Task: estimate the HSE06 result for CsNdTe2 in R-3m (remark: 4f levels left out).
Answer: computed band gap 1.89 eV

Task: estimate the r2SCAN result for Co4Fe3Ge in P4/mmm.
Answer: magnetic moment 1.97 μB/atom

Task: estimate the r2SCAN result for the (102) NiLaAsH surface in P4/nmm (no spin).
Answer: surface energy 0.91 J/m2

Q: What does r2SCAN+rVV10 give for AgCaSeF in P4/nmm?
A: The surface energy of the lowest termination of (001) is 0.876 J/m².

Task: estimate the r2SCAN+rVV10 result for NbIn7Ag8Te8Se8 in C2.
Answer: bulk modulus 48 GPa

Task: estimate the HSE06 result for Sn3BaO7 in P-62c.
Answer: volume 14.3 Å³/atom

Task: estimate the r2SCAN result for ZnAlSbS in R3m.
Answer: shear modulus 31 GPa and Young's modulus 80 GPa

Q: What does r2SCAN, against HSE06's band edges give for Rh on Sn's site in SnGe3O8 in Immm?
A: The defect's donor level, below the conduction-band bottom is 2.06 eV, the defect's acceptor level, above the valence-band top is 2.46 eV and the defect's deepest level, from the nearer band edge is 1.22 eV.